Computed values

## HfZr4O (010) in C2/c
DFT-r2SCAN results
workfunction: 3.70 eV